| Compound | Space group | Theory | Remark | Electron effective mass [mₑ] |
|---|---|---|---|---|
| CuAuC$_{8}$N$_{6}$ | Cm | rVV10 | doubtful: it relaxed to a cell whose proportions differ from the given one's by over 8% | 7.70 |
| LiVOsSn | F$\bar{4}$3m | HSE06 | - | 0.64 |
| Cs$_{2}$KOI | P4/mmm | r2SCAN | - | 0.40 |
| Li$_{3}$BiS$_{4}$ | I$\bar{4}$2m | mBEEF | - | 0.89 |
| YGeNO$_{2}$ | Imma | PBEsol | - | 0.74 |
| Ba6ZrTe3Se5 | Fmm2 | SG4 | - | 0.57 |
| K$_{2}$PtS$_{2}$ | Immm | PBEsol | - | 0.61 |
| InGaS$_{2}$Te | Cc | LDA | - | 0.21 |
| GaAl$_{2}$BN$_{4}$ | P3m1 | r2SCAN | - | 0.31 |
| Pb2TiSe2S2 | Fmm2 | PBEsol | - | 0.26 |
| AlVO$_{4}$ | F$\bar{4}$3m | HSE06 | - | 3.02 |
| Hf$_{2}$N$_{2}$S | I4/mmm | AM05 | doubtful | 0.30 |
| BaPtSO$_{6}$ | P312 | AM05 | - | 2.11 |
| Al$_{4}$GeSb$_{2}$Te | I$\bar{4}$2m | PBEsol | - | 0.19 |
| BaMg$_{2}$H$_{6}$ | P4/mmm | r2SCAN | - | 0.40 |
| LuInNb$_{2}$O$_{8}$ | Cm | PBEsol | - | 1.43 |
| Ba$_{2}$SrSO$_{6}$ | Fm$\bar{3}$m | TASK | - | 0.68 |
| Mg$_{2}$Pb$_{2}$SeTe$_{3}$ | P$\bar{4}$m2 | HLE16 | - | 1.25 |
| Ca3PBr3 | Pm-3m | r2SCAN | - | 0.42 |
| Pb$_{2}$LaNbO$_{6}$ | I4/m | HLE16 | doubtful | 4.87 |
| Si$_{7}$C$_{5}$ | P31m | PBEsol | - | 0.35 |
| Zn$_{7}$S$_{4}$TeSe$_{2}$ | Cm | optB88-vdW | - | 0.12 |
| In2AlSbAs2 | Cm | HSE06 | - | 0.05 |
| SrPbMo$_{2}$O$_{8}$ | I$\bar{4}$ | PBEsol | - | 1.67 |